1. BaVF6(11-20) surface (space group R-3m), 11.1 Å slab: r²SCAN+rVV10 IP 6.19 eV
2. ZnS2C2O6F6 (space group R-3), sheet, 1 layer: HSE06+D3 IP 9.16 eV